Calculated properties

| Formula | Symmetry | Case | Theory | Remark | Result | measured |
|---|---|---|---|---|---|---|
| In6P5As | C222, no. 21 | V(In)× defect (next to 4 P), 24-atom cell | GGA-PBEsol | doubtful | net spin magnetisation per cell 0.434 μB; maximum local spin moment 0.039 μB | - |
| ZnCd3O4 | P-43m | neutral Cd vacancy, 32-atom cell, from the pure elements | PBE+D3(BJ) | doubtful: it includes the strain energy of another functional's geometry | formation enthalpy 5.45 eV | - |
| MoW2S5Se | Cm, no. 8 | two-dimensional (2D) nanosheet, 2 layers | r²SCAN+D3(BJ) | - | mean distance to the closest neighbouring atom 2.414 Å; thickness between the outermost atoms 9.584 Å; average layer-to-layer distance 6.295 Å | - |
| Bi3SbSeTe5 | Pm, no. 6 | - | PBE+D3(BJ) | without LO-TO splitting | top zone-centre optical mode 157 cm^-1 | - |
| PbAu4SiP4 | Amm2, no. 38 | - | GGA-PBE | - | density ρ 9.067 g cm⁻³; a-axis lattice constant 10.99 Å; unit cell dimension b 3.268 Å | - |
| Pd2GeSi(0 0 1) surface | P21/m, no. 11 | 18.9 Å film | GGA-PBE | - | density of states within about 0.2 eV of the Fermi energy 0.364 states/eV per atom | - |
| Ga4Al2Sb2PN3 | Pm | - | GGA-PBEsol | - | average bond length from P to its 4 closest atoms 2.329 Å; average bond length from Sb to its 4 closest atoms 2.713 Å | - |
| tantala | Pmmn, no. 59 | Hf(Ta) defect, 25% Hf | r²SCAN | doubtful | net spin magnetisation per cell 0.917 μB | - |
| B20 NiSi | P213 | (001) surface, 11.3 Å film | r²SCAN | - | calculated E_gap 0.00 eV | bulk NiSi (Pnma): band gap = 0 eV (metallic, no gap) |
| NbWMo | Fmm2 | (010) surface, 6.8 Å film | MACE-MPA-0 (machine-learned potential) | - | specific surface energy 2.76 J/m² | - |
| Si3Ge2Sn | Imm2, no. 44 | - | r²SCAN | doubtful: it includes the strain energy of another functional's geometry | formation energy 0.10 eV per atom | - |
| hawleyite (cadmium sulphide) | - | (1 1 0) slab, 8.4 Å film | GGA-PBE | - | specific surface energy 0.35 J/m² | - |
| LuCeMgGe2 | Cmmm, no. 65 | - | GGA-PBEsol | - | formation energy -0.69 eV per atom | - |
| hcp Sr | P63/mmc | (10-10) surface, 10.9 Å film | GGA-PBEsol | - | specific surface energy 0.40 J/m² | - |
| TiCuNa2S4 | P-6m2, no. 187 | vanadium dopant on a titanium site, 1 in 4 | AM05 | doubtful | density of states within about 0.4 eV of the Fermi energy 0.545 states/eV per atom | - |
| Zn2Cd2MgTe5(0 1 0) surface | Imm2, no. 44 | 8.9 Å film | PBE+D3 | - | electron affinity χ 3.29 eV | - |
| Si3Sn | P-4m2 | neutral Li interstitial, under +1.6% of biaxial strain in the (001) plane, 32-atom cell, Si-rich | GGA-PBE | - | formation enthalpy -0.02 eV | - |
| TaWMoN3 | Pmn21 | neutral Ta vacancy, 24-atom cell | LAK | - | density of states within about 0.4 eV of the Fermi energy 0.304 states/eV per atom | - |
| α-quartz germania(0001) surface | - | 9.5 Å film | GGA-PBE | - | calculated E_gap 3.34 eV | bulk GeO2 (hexagonal, quartz type, P3121): band gap = 6.6 eV |
| Ga2Al3As2Sb3 | Cm | (010) surface, 4.3 Å film | GGA-PBE | - | electron affinity χ 3.71 eV | - |
| GaAlO3 | Cm | N substituting for O (next to 3 Ga), 16.7% N | LDA | - | net spin magnetisation per cell 1 μB; maximum local spin moment 0.712 μB | - |
| IrWO4(0 1 0) surface | Cmmm, no. 65 | 6.8 Å film | GGA-PBE | - | specific surface energy 0.97 J/m² | - |
| monoclinic lanthanum tantalate(0 0 1) surface | P21/c, no. 14 | 7.6 Å film | GGA-PBEsol | - | valence band maximum below the vacuum level 5.58 eV | - |
| cobalt monosilicide | - | (110) slab, about 10 Å thick | WC | - | calculated E_gap 0.00 eV | - |